First-principles data

rhombohedral Sr$_3$Bi$_2$Se$_6$ (R$\bar{3}$m, no. 166) / r²SCAN+rVV10 / E$_f$ -1.47 eV/atom
monoclinic Y$_2$V$_3$O$_9$ (P2$_1$, no. 4) / r²SCAN+U / E$_f$ -3.00 eV/atom
TiMnPt2 (P4/mmm) / r²SCAN / E$_f$ -0.88 eV/atom
Zr2NiAs (P21/m) / r²SCAN / E$_f$ -0.94 eV/atom